Q: What does GGA-PBE give for a 2D sheet of BiSbSe$_{3}$ (+2% uniaxial strain along a shortest lattice vector, other dimensions held)?
A: The energy relative to the unstrained cell is 2.320 meV/atom and the uniaxial stress, positive in tension is 1.276 N/m.

Task: estimate the PET-MAD-S 1.6 (machine-learned potential) result for orthorhombic BaTiO$_{3}$ in Amm2 (-1.2% biaxial strain in the (001) plane).
Answer: energy relative to the unstrained cell 3.934 meV/atom and mean in-plane stress, positive in tension -4.152 GPa